First-principles data

- HfSiO4 (I41/amd), Ru on Si's site: r2SCAN meta-GGA (remark: the spin is unsure) on-site magnetic moment of Ru in the +2 charge state, integrated over the PAW sphere 1.09 μ_B, on-site magnetic moment of Ru in the -1 charge state, integrated over the PAW sphere 0.78 μ_B, on-site magnetic moment of Ru in the -3 charge state, integrated over the PAW sphere 0.90 μ_B
- Zn4SeS3 (P-43m), interstitial Ru, an ordered alloy: r2SCAN meta-GGA (remark: the spin is unsure; a lower state may be missing) on-site magnetic moment of Ru in the -1 charge state, integrated over the PAW sphere 0.78 μ_B